Within SevenNet-0 (machine-learned potential), Nb3Mn2Pd in P4/mmm (remark: without LO-TO splitting) is found to have an ω$_{max}$(Γ) of 264 cm-1. CaCd$_{2}$ZnTe$_{4}$ in R3m was studied in BEEF-vdW, where its V/N equals 37.4 Å3/atom. Y$_{4}$Te$_{3}$S$_{4}$ in C2/m was studied in HSE06 hybrid DFT, where its calculated energy band gap equals 2.16 eV. BaSn3O4 in P-62c was studied in DFT (PBEsol), where its formation energy equals -1.76 eV per atom. Within HSE06 hybrid DFT, spinel MgSc2Se4 in Fd-3m is found to have a frequency of the lowest Γ-point optical mode (negative values denote imaginary frequencies) of 69.13 cm-1. TiSnO in P3m1 (on the lattice of HfSnO) was studied in vdW-DF3-opt2, where its DOS within ~0.2 eV of E$_{F}$ equals 0.949 states/eV per atom and its average electron speed at the Fermi level equals 2.706 10⁵ m/s. BiTe$_{2}$ in C2/m was studied in rVV10, where its frequency of the lowest Γ-point optical mode (negative values denote imaginary frequencies) equals 13.08 cm-1. CuGeF$_{6}$ in P$\bar{1}$ was studied in SevenNet-0 (machine-learned potential) (remark: without LO-TO splitting), where its ω$_{max}$(Γ) equals 589 cm-1. TaRuIrAl in Pmmm was studied in DFT (PBEsol), where its DOS within ~0.2 eV of E$_{F}$ equals 0.473 states/eV per atom, its average electron speed at the Fermi level equals 4.941 10⁵ m/s, its G$_{Hill}$ equals 103.8 GPa, its Young's modulus E in the Hill approximation equals 275.0 GPa, its Poisson's ratio (Voigt–Reuss–Hill average) equals 0.325 and its longitudinal sound velocity v$_{l}$ (polycrystalline) equals 5.309 km s⁻¹. Within r2SCAN meta-GGA, SrMoAsO6 in P312 is found to have a frequency of the lowest Γ-point optical mode (negative values denote imaginary frequencies) of 117.5 cm-1. Within HSE06 hybrid DFT, Fr$_{2}$WOCl$_{5}$ in I4mm is found to have a formation energy of -1.63 eV per atom. Within HSE06 hybrid DFT, HfAu2Mg in P4/mmm is found to have a DOS within ~0.2 eV of E$_{F}$ of 0.545 states/eV per atom and an average electron speed at the Fermi level of 6.744 10⁵ m/s.